Computed values

According to HSE06-D3(BJ)//r²SCAN+rVV10, the reaction O-SiH2(NHtBu)* + H → O-SiH2* + tBuNH2 (ligand's removal by a hydrogen atom; following O-H* + SiH2(NHtBu)2 → O-SiH2(NHtBu)* + tBuNH2; the grafted Si is bonded to one O of the surface) on α-cristobalite SiO2(101) with 4.9 single Si-OH groups per nm² (1.63 nm² simulation cell) (remark: not checked against measurements) has a precursor-state adsorption energy before reaction (negative = bound) of -0.03 eV, a reaction energy from separated reactants to separated products of 0.54 eV and a ΔE_rxn from the separated reactants to the separated products, at the most favourable site found of 0.48 eV.